orthorhombic Cu$_2$Ni$_2$InSb (space group Imm2, No. 44), superlattice with a 1 + 1 repeat; vdW-DF-cx; formation energy per atom: 0.08 eV per atom